Calculated properties

[HSE06@PBE] hexagonal Na3P (P63/mmc), Sb at the P position (SbP), 1 in 6: calculated widest gap near the Fermi level = 1.005 eV, calculated gap between filled and empty levels = 1.005 eV
[HSE06] InGa2P3 (I-4m2): calculated widest gap near the Fermi level = 2.029 eV, calculated gap between filled and empty levels = 2.029 eV
[HSE06@PBE] P, substitutional Ge atom (GeP) in a sheet, 1 in 32 (remark: doubtful): calculated widest gap near the Fermi level = 1.093 eV
[r2SCAN] CdInAlO4 (R3m), Pb at the Al position (PbAl), 1 in 4: calculated widest gap near the Fermi level = 0.460 eV, calculated gap between filled and empty levels = 0.000 eV
[PBE+D3] GeSi2N4 (Pm), S substituting for N (site 4 of 8), 12.5% S: calculated widest gap near the Fermi level = 2.597 eV, calculated gap between filled and empty levels = 0.000 eV
[r²SCAN0] BiFe2AlO6 (R3): calculated widest gap near the Fermi level = 3.938 eV, calculated gap between filled and empty levels = 3.938 eV, largest spin moment on one atom = 4.029 μB
[HSE06] HfSe2, two-dimensional (2D) nanosheet: calculated widest gap near the Fermi level = 1.187 eV, calculated gap between filled and empty levels = 1.187 eV
[HSEsol] ordered InTe0.5Se0.5 (P63mc): calculated widest gap near the Fermi level = 0.803 eV, calculated gap between filled and empty levels = 0.803 eV
[HSE06@PBE] Na6O2BrCl (Fm-3m), I at the Br position (IBr), 1 in 4: calculated widest gap near the Fermi level = 3.694 eV, calculated gap between filled and empty levels = 3.694 eV
[PBE] GeSe2 (I-42d): calculated widest gap near the Fermi level = 1.628 eV, calculated gap between filled and empty levels = 1.628 eV [experimental value: GeSe2 (amorphous, glass): optical gap 2.24 eV (approximate)]
[GFN1-xTB (tight binding)] ZrS2, two-dimensional (2D) nanosheet: calculated widest gap near the Fermi level = 1.079 eV, calculated gap between filled and empty levels = 1.079 eV
[HSE06] Bi3Sb3Se4Te5 (P1), neutral Te-on-Se antisite defect (TeSe) (next to 1 Bi and 2 Sb), 30-atom cell: calculated widest gap near the Fermi level = 0.607 eV, calculated gap between filled and empty levels = 0.607 eV